Computed values

Compound; Symmetry; Theory; Result
Tl3Mn2Br2Cl5; I4/mmm; r2SCAN+U+rVV10; Mn spin moment magnitude (with SOC) 4.42 μB
Mg(NH3)(H5BN)2; P21/c; r2SCAN+rVV10; "in-plane conduction-band effective mass 1.2 mₑ; electron DOS effective mass 3.4 mₑ; effective density of states in the conduction band at room temperature 1.6e+20 per cm³; energy distance from the lowest conduction band to the next 0.00 eV; effective mass of holes 3.9 mₑ; in-plane effective mass of holes 2.8 mₑ"
Co5Ni; Amm2; DFT-r2SCAN; "modulus of rigidity 90.5 GPa; Young's modulus of elasticity 240 GPa; Poisson's ratio σ 0.32; density 9.22 g/cc; bulk modulus (K) 227 GPa; universal anisotropy index (5G_V/GR + KV/KR − 6) 0.52"
calcium ferrite; Cmcm; r2SCAN+U; "distance between the nearest iron and oxygen atoms 1.92 Å; distance between the nearest calcium and oxygen atoms 2.28 Å"
Na2SrZn2O4; C2/m; r2SCAN shifted to the HSE06 gap; "direct absorption edge (α = 1 μm⁻¹) 3.41 eV; calculated onset energy in excess of the band gap Eg 0.12 eV; direct absorption edge (α = 10 μm⁻¹) 4.35 eV; direct absorption coefficient at 589 nm 0.00 per μm; maximum theoretical PV efficiency for a 0.5-micrometer-thick absorber (direct absorption only) 1.6 %"
Sr3Pt2Ga4; C2/m; DFT-r2SCAN; "reflectance at 450 nm 51 %; reflectance at 550 nm 57 %; reflectance at 633 nm 62 %; reflectance at 650 nm 62 %"
MgCu15Zn4; P4/mmm; DFT-r2SCAN; "plasma frequency 8.17 eV; RMS Fermi velocity 10.4 ×10⁵ m/s; product of electrical resistivity ρ and carrier mean free path λ 7.88 ×10⁻¹⁶ Ω m²; lowest plasma frequency ωp 8.06 eV; largest principal plasma frequency 8.23 eV; product of resistivity and electron mean free path along the most favourable axis 7.76 ×10⁻¹⁶ Ω m²"
Y3RhO6; R-3; DFT-r2SCAN; E(VB) − E(VB−1) 0.00 eV